Simulation summary

Within PBEsol, CaMgCoNi3 (space group R3m) is found to have a volume of 13.8 A^3/atom.
Within r2SCAN+rVV10, HgAlSiSb$_{3}$ (space group P4/nmm) is found to have a volume of 24.4 A^3/atom.
LaMnC (space group P4/nmm) was studied in r2SCAN+rVV10, where its volume equals 17.4 A^3/atom.
Within r²SCAN, W5N6 (space group P6322) is found to have a volume of 10.5 A^3/atom.
Sc2SnTe5 (space group C2/m) was studied in r2SCAN+rVV10, where its volume equals 31.6 A^3/atom.
Within r²SCAN, BaV$_{2}$Sb$_{2}$ (space group C2/m) is found to have a volume of 27.3 A^3/atom.
Within r²SCAN, BaGa$_{3}$SbO$_{5}$ (space group P2$_{1}$) is found to have a volume of 16.2 A^3/atom.
Within r2SCAN+rVV10, FeRuP$_{3}$ (space group Pmn2$_{1}$) is found to have a volume of 13.2 A^3/atom.